Compound & System & Theory & Remark & Result \\
\hline
aqueous reaction of H$_2$O$_2$ with Ge(GeH$_3$)$_3$-GeH$_3$ (a model cluster for germanium) that oxidizes the Ge–Ge bond & one-step oxidation, [etchant] = 1 M, 3 extra explicit H2O & r²SCAN-D4/SMD//B3LYP-D4 & this method missed its lab check; another saddle is lower in this method; ωB97M-V's barriers for Ge and SiGe are far above those from measured etch rates & ΔG‡(25 °C, largest rise from reactants or any earlier minimum) 138.8 kJ mol⁻¹; log₁₀(k$_{TST}$/s⁻¹) per bond (25 °C, [etchant] = 1 M) -11.5 \\
the aqueous cleavage of the Ge-H bond of GeH2(GeH3)-H (a cluster model of germanium) by NH2O⁻ & 3 further explicit waters, etchant at 1 mol/L, an alternative to the lowest path found, associative path & r²SCAN-D4/SMD//B3LYP-D4 & this method missed its lab check; ωB97M-V's barriers for Ge and SiGe are far above those from measured etch rates & ΔG‡(25 °C, largest rise from reactants or any earlier minimum) 111.6 kJ mol⁻¹ \\
wet chemical oxidation of the In-Sb bond in InSb (cluster model In(OH)$_2$(H$_2$O)-SbH$_2$) by aqueous Br$_2$ & 1 M etchant, +3 explicit H2O, multi-step oxidation & PBE0-D3(BJ)/SMD//B3LYP-D4 & this method missed its lab check; the metal has fewer neighbors than in many solids, so may react far more easily than its film; the metal may hold too few waters; ωB97M-V's barriers on metals are below measured ones & ΔG‡(25 °C, largest rise from reactants or any earlier minimum) 22.2 kJ mol⁻¹; log₁₀(k$_{TST}$/s⁻¹) per bond (25 °C, [etchant] = 1 M) 8.9 \\
aqueous oxidation of the Si-H bond of Si(SiH3)(NH2)(OH)-H (a cluster model of silicon with nitrogen) by HO2⁻ & 1 M etchant, +3 explicit H2O, multi-step oxidation & r²SCAN-D4/SMD//B3LYP-D4 & this method missed its lab check; probably overstates the barrier, as another protonated group would leave first; B3LYP-D4 and ωB97M-V disagree, so the saddle may be misplaced & effective activation Gibbs energy at 25 °C (maximum rise above the lowest preceding minimum, reactants and off-path minima included) 38.5 kJ mol⁻¹; log₁₀(k$_{TST}$/s⁻¹) per bond (25 °C, [etchant] = 1 M) 6.0 \\
aqueous cleavage of the Si-Si bond of SiH(OH)-SiH$_2$ in the ring SiH(OH)(SiH$_2$)$_5$ (a cluster model of amorphous silicon) by HF$_2$⁻ & extra explicit waters: 3, etchant: 1 M, mechanism: associative & r²SCAN-D4/SMD//B3LYP-D4 & this method missed its lab check & ΔG‡(25 °C, largest rise from reactants or any earlier minimum) 52.0 kJ mol⁻¹; log₁₀(k$_{TST}$/s⁻¹) per bond (25 °C, [etchant] = 1 M) 3.7 \\
aqueous cleavage of the Si-Si bond of Si(OH)3-SiH2CH3 (a cluster model of carbon-doped silicon) by F⁻ & extra explicit waters: 3, etchant: 1 M, mechanism: associative & ωB97M-V/SMD//B3LYP-D4 & this method missed its lab check & ΔG‡(25 °C, largest rise from reactants or any earlier minimum) 73.9 kJ mol⁻¹; log₁₀(k$_{TST}$/s⁻¹) per bond (25 °C, [etchant] = 1 M) -0.1; Eyring log(k$_2$/M⁻¹ s⁻¹) per bond at 25 °C and infinite dilution -0.1 \\
hydrolysis of the Si–Si bond in the SiGe cluster model SiF$_3$-Si(SiH$_3$)(GeH$_3$)$_2$ in aqueous solution & neat H₂O, associative path, 3 added explicit H₂O & ωB97M-V/SMD//B3LYP-D4 & this method missed its lab check & ΔG‡(25 °C, largest rise from reactants or any earlier minimum) 73.1 kJ mol⁻¹; common logarithm of the transition-state theory (TST) rate per bond per second in pure water at 25 °C 0.0 \\
HCl-mediated Ga–O bond scission in the Ga$_2$O$_3$ model cluster GaF$_2$(H$_2$O)-OGa(OH)$_2$(H$_2$O) in water & 3 extra explicit H2O, [preassociated etchant] = 1 M, via initial coordination of the entering group to the metal & ωB97M-V/SMD//B3LYP-D4 & this method missed its lab check; the metal has fewer neighbors than in many solids, so may react far more easily than its film; the metal may hold too few waters; ωB97M-V's barriers on metals are below measured ones; forms with a further bridge, which can be much lower, were left out & ΔG‡(25 °C, largest rise from reactants or any earlier minimum) 36.0 kJ mol⁻¹; decadic logarithm of the Eyring–Polanyi rate per bond in s⁻¹ at 25 °C with the pre-formed etchant complex at 1 mol dm⁻³ 6.5 \\
aqueous cleavage of the Si-Si bond of SiH(OSiH3)2-SiH3 (a cluster model of silicon's native oxide) by HF2⁻ with NH4⁺ & associative mechanism, 3 additional explicit waters, preformed etchant complex at 1 mol/L & ωB97M-V/SMD//B3LYP-D4 & this method missed its lab check; B3LYP-D4 and ωB97M-V disagree, so the saddle may be misplaced & ΔG‡(25 °C, largest rise from reactants or any earlier minimum) 72.9 kJ mol⁻¹; decadic logarithm of the Eyring–Polanyi rate per bond in s⁻¹ at 25 °C with the pre-formed etchant complex at 1 mol dm⁻³ 0.0 \\
the aqueous cleavage of the Si-Ge bond of SiH2(GeH3)-GeH3 (a cluster model of SiGe) by water & no further explicit waters, etchant at 1 mol/L, direct path with no adduct & LC-ωPBE-D3(BJ)/SMD//B3LYP-D4 & this method missed its lab check; ωB97M-V's barriers for Ge and SiGe are far above those from measured etch rates & ΔG‡(25 °C, largest rise from reactants or any earlier minimum) 180.4 kJ mol⁻¹; common logarithm of the transition-state theory (TST) rate per bond per second in pure water at 25 °C -18.8 \\
water attack on cluster-modeled SiGe (GeH$_2$(SiH$_3$)-SiH$_3$) with Ge-Si bond rupture in aqueous solution & no extra explicit H2O, [etchant] = 1 M, direct route, no adduct & LC-ωPBE-D3(BJ)/SMD//B3LYP-D4 & this method missed its lab check; ωB97M-V's barriers for Ge and SiGe are far above those from measured etch rates & ΔG‡(25 °C, largest rise from reactants or any earlier minimum) 232.1 kJ mol⁻¹; common logarithm of the transition-state theory (TST) rate per bond per second in pure water at 25 °C -27.9 \\
cleavage of the Ta–O bond by aqueous OH⁻ in the TaO(OH)$_2$-OTaO(OH)$_2$ cluster model of Ta$_2$O$_5$ & hydrolysis route, +1 explicit H2O, 1 M etchant & LC-ωPBE-D3(BJ)/SMD//B3LYP-D4 & this method missed its lab check; the metal has fewer neighbors than in many solids, so may react far more easily than its film; the metal may hold too few waters; with so few waters the barrier may be far off; ωB97M-V's barriers on metals are below measured ones; forms with a further bridge, which can be much lower, were left out & ΔG‡(25 °C, largest rise from reactants or any earlier minimum) 49.1 kJ mol⁻¹; log₁₀(k$_{TST}$/s⁻¹) per bond (25 °C, [etchant] = 1 M) 4.2 \\
aqueous cleavage of the Si-As bond of SiF3-AsH2 (a cluster model of arsenic-doped silicon) by F⁻ & extra explicit waters: 3, etchant: 1 M, mechanism: associative & LC-ωPBE-D3(BJ)/SMD//B3LYP-D4 & this method missed its lab check & ΔG‡(25 °C, largest rise from reactants or any earlier minimum) 55.5 kJ mol⁻¹; log₁₀(k$_{TST}$/s⁻¹) per bond (25 °C, [etchant] = 1 M) 3.1 \\
reaction in which HO$_2$⁻ in water oxidizes the silicon–silicon bond of the Si model cluster SiF$_3$-SiH$_2$SiH$_3$ & 1 M etchant, +3 explicit H2O, multi-step oxidation & ωB97M-V/C-PCM//B3LYP-D4 & this method missed its lab check; another path, with a much lower barrier, may be taken instead & ΔG‡(25 °C, largest rise from reactants or any earlier minimum) 69.0 kJ mol⁻¹; log₁₀(k$_{TST}$/s⁻¹) per bond (25 °C, [etchant] = 1 M) 0.7 \\
aqueous cleavage of the Si-O bond of Si(OH)-O at a corner of the cube Si8O12, whose other corners bear H (a cluster model of SiO2) by HF with H3O⁺ & associative mechanism, 3 additional explicit waters, preformed etchant complex at 1 mol/L & ωB97M-V/C-PCM//B3LYP-D4 & this method missed its lab check & ΔG‡(25 °C, largest rise from reactants or any earlier minimum) 85.8 kJ mol⁻¹; decadic logarithm of the Eyring–Polanyi rate per bond in s⁻¹ at 25 °C with the pre-formed etchant complex at 1 mol dm⁻³ -2.2 \\
aqueous reaction of H$_2$O$_2$ with GeH$_2$(GeH$_3$)-GeH$_3$ (a model cluster for germanium) that oxidizes the Ge–Ge bond & one-step oxidation, [etchant] = 1 M, 4 extra explicit H2O & ωB97M-V/SMD//B3LYP-D4 & this method missed its lab check; ωB97M-V's barriers for Ge and SiGe are far above those from measured etch rates & ΔG‡(25 °C, largest rise from reactants or any earlier minimum) 166.3 kJ mol⁻¹; log₁₀(k$_{TST}$/s⁻¹) per bond (25 °C, [etchant] = 1 M) -16.3; Eyring log(k$_2$/M⁻¹ s⁻¹) per bond at 25 °C and infinite dilution -16.3 \\